We ran MACE-MPA-0 (machine-learned potential) on intermetallic Ti₂Au₃ (space group P4/nmm, tetragonal) and found that its formation enthalpy is -0.4 eV per atom.

We ran r²SCAN on Ba2Sc2Cu2TeSe5 (space group Amm2) and found that its formation enthalpy is -1.7 eV per atom.

We ran PBEsol on ZnReF₆ (zinc rhenium fluoride) (space group R-3, rhombohedral) and found that its formation enthalpy is -2.1 eV per atom.

We ran r²SCAN on ordered Zr₀.₅Ti₀.₅AsTe₀.₂₅Se₀.₇₅ (space group C2, monoclinic) and found that its formation enthalpy is -1.0 eV per atom.

When YPdAs₂ (yttrium palladium arsenide) (space group P4/nmm, tetragonal) is calculated with PBEsol, the formation enthalpy is -0.9 eV per atom.

We ran MACE-MPA-0 (machine-learned potential) on SrCaPd2O6 (space group Amm2) and found that its formation enthalpy is -1.6 eV per atom.

When ordered In₀.₇₅Ga₀.₂₅P (space group Pm-3m, cubic) is calculated with r²SCAN, the formation enthalpy is -0.1 eV per atom.

We ran LDA on TiVGe (titanium vanadium germanide) (space group Pnma, orthorhombic) (remark: doubtful: it includes the strain energy of another functional's geometry) and found that its formation enthalpy is -0.6 eV per atom.

We ran SevenNet-0 (machine-learned potential) on intermetallic CaSn₂ (space group R-3m, rhombohedral) and found that its formation enthalpy is -0.5 eV per atom.

We ran PBEsol on intermetallic Mg₆Tl₃InGa₆ (space group C2, monoclinic) and found that its formation enthalpy is -0.1 eV per atom.

When intermetallic BaRhAg₂In₄ (space group R-3m, rhombohedral) is calculated with PBEsol, the formation enthalpy is -0.3 eV per atom.

We ran HSE06 on intermetallic AuAg₃In (space group R3m, rhombohedral) (remark: doubtful: it includes the strain energy of another functional's geometry) and found that its formation enthalpy is 0.0 eV per atom.